Computed values

hybrid DFT (HSE06) run on α-quartz SiO2 (P3_221, trigonal), complex formed by a Na interstitial defect and a C substitutional on Si (remark: C_Si–Na_i can rearrange into a lower defect) finished: complex binding energy for p-type limit, E_F = E_v (energy cost of separating the pair) = -0.45 eV, complex binding energy for E_F = E_v + E_g/2 (energy cost of separating the pair) = 0.26 eV, complex binding energy for neutral pair from neutral constituents (energy cost of separating the pair) = 1.89 eV
r²SCAN+rVV10 run on PdSiSe3 (C2/m, monoclinic), (100) facet, top layer Se, then Se and Pd finished: surface formation energy = 0.17 J/m^2